First-principles data

When the reaction Al(tfac)* + 2 F* → AlF2(tfac)(g) (tfac = trifluoroacetylacetonate) at the added Al atom (originally bonded to 5 F) on α-AlF3(01-12) with a single AlF3 ad-unit (1.92 nm² cell) is calculated with HSE06-D3(BJ)//r2SCAN+rVV10 (remark: not checked against measurements; a state may be metastable), the etch product desorption energy is 2.58 eV. We ran HSE06-D3(BJ)//r2SCAN+rVV10 on the reaction Zr(OiPr)4* → Zr(OiPr)4(g) at the added Zr atom (originally bonded to 6 F) on β-ZrF4(100) + 1 ZrF4 unit (1.54 nm² cell) (remark: not checked against measurements; a state may be metastable) and found that its etch product desorption energy is 3.02 eV. We ran RPBE//r2SCAN+rVV10 on the reaction Pd(CF3COO)* + Cl* → Pd vacancy + PdCl(CF3COO)(g) at a top Pd atom (originally bonded to 4 Cl) on α-PdCl2 (110) surface (1.55 nm² cell) (remark: not checked against measurements) and found that its etch product desorption energy is 2.04 eV.